Simulation summary

At the r²SCAN level, a Sc-for-Ti substitution (Sc_Ti) (14-fold site) in Ti10Sn7 (P-31m) (1 out of 20) shows a substitutional energy of -0.1 eV.
According to WC, the (100) face of disodium chromate (Na2CrO4) (I-42m) (5.5 Å thick film) has a calculated band gap of 3.2 eV.